Computed values

| crystal | system | functional | remark | result |
|---|---|---|---|---|
| aqueous-phase reaction between HCl and Si(OH)2(OSiH3)2 forming SiH3(OH) and SiCl(OH)2(OSiH3) | purely implicit solvation in pure water, undissociated molecules at 1 M | PBE0-D3(BJ)/SMD//B3LYP-D4 | checked against only a few measurements | free energy of reaction ΔG_r (T = 25 °C) 13.5 kJ/mol |
| the aqueous reaction HF + Zn(OH)(OIn(OH)2(H2O))(H2O)2 → In(OH)3(H2O) + ZnF(OH)(H2O)2 | undissociated molecules at 1 mol/L in pure water, no explicit solvent | ωB97M-V/SMD//B3LYP-D4 | checked against only a few measurements; the continuum hydrates HF too weakly | free energy of reaction ΔG_r (T = 25 °C) 4.4 kJ/mol; Δ_rE (electronic) 38.9 kJ/mol |
| aqueous-phase reaction between CH3C(O)OOH and SiF2(SiH3)2 forming CH3COOH and SiF2(SiH3)(OSiH3) | purely implicit solvation in pure water, undissociated molecules at 1 M | DLPNO-CCSD(T)/CBS//B3LYP-D4 plus ωB97M-V/SMD solvation | checked against only a few measurements | free energy of reaction ΔG_r (T = 25 °C) -561.4 kJ/mol |
| aqueous-phase reaction of H3PO4 with GaCl2(PH2)(H2O) to form P(O)(OH)2(OGaCl2(H2O)) and PH3 | purely implicit solvation in pure water, undissociated molecules at 1 M | ωB97M-V/SMD//B3LYP-D4 | checked against only a few measurements | free energy of reaction ΔG_r (T = 25 °C) -40.7 kJ/mol; Δ_rE (electronic) -47.3 kJ/mol |
| aqueous reaction H2O + In(OH)2(OIn(OH)2(H2O))(H2O) → In(OH)3(H2O) + In(OH)3(H2O) | purely implicit solvation in pure water, undissociated molecules at 1 M | PBE0-D3(BJ)/SMD//B3LYP-D4 | checked against only a few measurements | free energy of reaction ΔG_r (T = 25 °C) 34.8 kJ/mol |
| aqueous-phase reaction of H3PO4 with Si(OH)(OSiH3)2(NHSiH3) to form Si(OH)(OSiH3)(NHSiH3)(OP(O)(OH)2) and SiH3(OH) | purely implicit solvation in pure water, undissociated molecules at 1 M | ωB97M-V/SMD//B3LYP-D4 | checked against only a few measurements | free energy of reaction ΔG_r (T = 25 °C) 7.5 kJ/mol; Δ_rE (electronic) -1.3 kJ/mol |
| aqueous-phase reaction between HF and Si(OH)(OSiH3)2(NHSiH3) forming SiH3(OH) and SiF(OH)(OSiH3)(NHSiH3) | purely implicit solvation in pure water, undissociated molecules at 1 M | ωB97M-V/SMD//B3LYP-D4 | checked against only a few measurements; the continuum hydrates HF too weakly | free energy of reaction ΔG_r (T = 25 °C) -29.4 kJ/mol; Δ_rE (electronic) -21.2 kJ/mol |
| aqueous-phase reaction between H2O2 and Si(OH)(OSiH3)3 forming H2O and Si(OOH)(OSiH3)3 | purely implicit solvation in pure water, undissociated molecules at 1 M | LC-ωPBE-D3(BJ)/SMD//B3LYP-D4 | checked against only a few measurements | free energy of reaction ΔG_r (T = 25 °C) 28.0 kJ/mol |
| aqueous reaction H3PO4 + Sc(OH)2(OSc(OH)2(H2O))(H2O) → Sc(OH)2(OP(O)(OH)2)(H2O) + Sc(OH)3(H2O) | purely implicit solvation in pure water, undissociated molecules at 1 M | PBE0-D3(BJ)/SMD//B3LYP-D4 | checked against only a few measurements | free energy of reaction ΔG_r (T = 25 °C) -20.9 kJ/mol |
| aqueous reaction Si(CH3)3(OSi(OH)3) + H2SO4 → Si(CH3)3(OS(O)2(OH)) + Si(OH)4 | purely implicit solvation in pure water, undissociated molecules at 1 M | r2SCAN-D4/SMD//B3LYP-D4 | checked against only a few measurements | free energy of reaction ΔG_r (T = 25 °C) -3.8 kJ/mol |
| the aqueous reaction H2O2 + Si(OH)4 → H2O + Si(OH)3(OOH) | undissociated molecules at 1 mol/L in pure water, no explicit solvent | DLPNO-CCSD(T)/CBS//B3LYP-D4 plus ωB97M-V/SMD solvation | checked against only a few measurements | free energy of reaction ΔG_r (T = 25 °C) 22.7 kJ/mol |
| aqueous-phase reaction between HF and Si(NH2)3(SiH3) forming SiF(NH2)3 and SiH4 | purely implicit solvation in pure water, undissociated molecules at 1 M | DLPNO-CCSD(T)/CBS//B3LYP-D4 plus ωB97M-V/SMD solvation | checked against only a few measurements; the continuum hydrates HF too weakly | free energy of reaction ΔG_r (T = 25 °C) -167.4 kJ/mol |
| the aqueous reaction HCl + Sb(OH)2(OSb(OH)2) → SbCl(OH)2 + Sb(OH)3 | undissociated molecules at 1 mol/L in pure water, no explicit solvent | r2SCAN-D4/SMD//B3LYP-D4 | checked against only a few measurements | free energy of reaction ΔG_r (T = 25 °C) -55.6 kJ/mol |
| solution-phase reaction Si(OH)3(NH2) + H2SO4 → NH3 + Si(OH)3(OS(O)2(OH)) with water as the solvent | purely implicit solvation in pure water, undissociated molecules at 1 M | LC-ωPBE-D3(BJ)/SMD//B3LYP-D4 | checked against only a few measurements | free energy of reaction ΔG_r (T = 25 °C) -28.2 kJ/mol |
| aqueous-phase reaction between H2O and GeH2(OH)(SiH3) forming GeH2(OH)2 and SiH4 | purely implicit solvation in pure water, undissociated molecules at 1 M | ωB97M-V/C-PCM//B3LYP-D4 | checked against only a few measurements | free energy of reaction ΔG_r (T = 25 °C) -36.5 kJ/mol |
| HF + Sn(OH)3(OIn(OH)2(H2O)) → In(OH)3(H2O) + SnF(OH)3 (in water) | purely implicit solvation in pure water, undissociated molecules at 1 M | r2SCAN-D4/SMD//B3LYP-D4 | checked against only a few measurements; the continuum hydrates HF too weakly | free energy of reaction ΔG_r (T = 25 °C) -24.6 kJ/mol |
| reaction between H2O2 and Zn(OH)(OIn(OH)2(H2O))(H2O)2 in water yielding In(OH)2(OOH)(H2O) and Zn(OH)2(H2O)2 | purely implicit solvation in pure water, undissociated molecules at 1 M | ωB97M-V/SMD//B3LYP-D4 | checked against only a few measurements | free energy of reaction ΔG_r (T = 25 °C) 71.1 kJ/mol; Δ_rE (electronic) 94.7 kJ/mol |
| the aqueous reaction SiF3(CH(SiH3)2) + H2O → SiF3(OH) + SiH3(CH2SiH3) | undissociated molecules at 1 mol/L in pure water, no explicit solvent | r2SCAN-D4/SMD//B3LYP-D4 | checked against only a few measurements | free energy of reaction ΔG_r (T = 25 °C) -87.9 kJ/mol |
| the aqueous reaction H2O + Si(OH)3(OBF2) → BF2(OH) + Si(OH)4 | undissociated molecules at 1 mol/L in pure water, no explicit solvent | PBE0-D3(BJ)/SMD//B3LYP-D4 | checked against only a few measurements | free energy of reaction ΔG_r (T = 25 °C) -16.2 kJ/mol |
| aqueous reaction HF + H14OSi9 (SMILES O[Si]12[SiH2][SiH]3[SiH2][SiH]([SiH2][SiH]1[SiH2]3)[SiH2]2) → H15FOSi9 (SMILES O[Si]1(F)[SiH2][SiH]2[SiH2][SiH2][SiH2][SiH]([SiH2]2)[SiH2]1) | purely implicit solvation in pure water, undissociated molecules at 1 M | ωB97M-V/C-PCM//B3LYP-D4 | checked against only a few measurements | free energy of reaction ΔG_r (T = 25 °C) -107.3 kJ/mol |
| the aqueous reaction H2O + SiH2Br(SiH3) → HBr + SiH2(OH)(SiH3) | undissociated molecules at 1 mol/L in pure water, no explicit solvent | DLPNO-CCSD(T)/CBS//B3LYP-D4 plus ωB97M-V/SMD solvation | checked against only a few measurements | free energy of reaction ΔG_r (T = 25 °C) 14.3 kJ/mol |
| aqueous-phase reaction between NH2OH and SiH(SiH3)3 forming SiH(ONH2)(SiH3)2 and SiH4 | purely implicit solvation in pure water, undissociated molecules at 1 M | DLPNO-CCSD(T)/CBS//B3LYP-D4 plus ωB97M-V/SMD solvation | checked against only a few measurements | free energy of reaction ΔG_r (T = 25 °C) -47.8 kJ/mol |
| NH3 + Hf(OH)3(OHf(OH)3) → Hf(OH)3(NH2) + Hf(OH)4 (in water) | purely implicit solvation in pure water, undissociated molecules at 1 M | r2SCAN-D4/SMD//B3LYP-D4 | checked against only a few measurements | free energy of reaction ΔG_r (T = 25 °C) 82.3 kJ/mol |
| the aqueous reaction Si(OH)(CH3)2(OSi(OH)3) + H2O → Si(OH)2(CH3)2 + Si(OH)4 | undissociated molecules at 1 mol/L in pure water, no explicit solvent | DLPNO-CCSD(T)/CBS//B3LYP-D4 plus ωB97M-V/SMD solvation | checked against only a few measurements | free energy of reaction ΔG_r (T = 25 °C) 4.8 kJ/mol |
| aqueous [Si(OH)(BH3)(SiH3)2]⁻ → [Si(OH)(BH3)(SiH3)(OSiH3)]⁻ conversion by H2O2 with release of H2O | purely implicit solvation in pure water, undissociated molecules at 1 M | PBE0-D3(BJ)/SMD//B3LYP-D4 | checked against only a few measurements | free energy of reaction ΔG_r (T = 25 °C) -493.9 kJ/mol |
| solution-phase reaction H3PO4 + Si(OH)3(NHSiH3) → SiH3(NH2) + Si(OH)3(OP(O)(OH)2) with water as the solvent | purely implicit solvation in pure water, undissociated molecules at 1 M | ωB97M-V/SMD//B3LYP-D4 | checked against only a few measurements | free energy of reaction ΔG_r (T = 25 °C) -30.0 kJ/mol; Δ_rE (electronic) -33.7 kJ/mol |
| HCl + Si(NH2)3(N(SiH3)2) → SiCl(NH2)3 + SiH3(NHSiH3) (in water) | purely implicit solvation in pure water, undissociated molecules at 1 M | LC-ωPBE-D3(BJ)/SMD//B3LYP-D4 | checked against only a few measurements | free energy of reaction ΔG_r (T = 25 °C) -40.6 kJ/mol |
| aqueous-phase reaction between H3PO4 and SiH2(GeH3)2 forming P(O)(OH)2(OSiH2GeH3) and GeH4 | purely implicit solvation in pure water, undissociated molecules at 1 M | ωB97M-V/SMD//B3LYP-D4 | checked against only a few measurements | free energy of reaction ΔG_r (T = 25 °C) -55.8 kJ/mol; Δ_rE (electronic) -58.0 kJ/mol |
| aqueous reaction HOOCCOOH + Sn(OH)3(OIn(OH)2(H2O)) → In(OH)2(OC(O)(C(O)(OH)))(H2O) + Sn(OH)4 | purely implicit solvation in pure water, undissociated molecules at 1 M | r2SCAN-D4/SMD//B3LYP-D4 | checked against only a few measurements | free energy of reaction ΔG_r (T = 25 °C) -41.8 kJ/mol |
| aqueous-phase reaction between HF and SiHCl(SiH3)2 forming HCl and SiHF(SiH3)2 | purely implicit solvation in pure water, undissociated molecules at 1 M | ωB97M-V/C-PCM//B3LYP-D4 | checked against only a few measurements | free energy of reaction ΔG_r (T = 25 °C) -18.8 kJ/mol |
| aqueous-phase reaction between HF and Si(NH2)2(OSiH3)(NHSiH3) forming SiH3(NH2) and SiF(NH2)2(OSiH3) | purely implicit solvation in pure water, undissociated molecules at 1 M | DLPNO-CCSD(T)/CBS//B3LYP-D4 plus ωB97M-V/SMD solvation | checked against only a few measurements; the continuum hydrates HF too weakly | free energy of reaction ΔG_r (T = 25 °C) -79.5 kJ/mol |
| aqueous-phase conversion of H3PO4 and Ta(O)(OH)2(NHTa(O)(OH)2) to Ta(O)(OH)2(OP(O)(OH)2) and Ta(O)(OH)2(NH2) | purely implicit solvation in pure water, undissociated molecules at 1 M | DLPNO-CCSD(T)/CBS//B3LYP-D4 plus ωB97M-V/SMD solvation | checked against only a few measurements | free energy of reaction ΔG_r (T = 25 °C) -60.8 kJ/mol |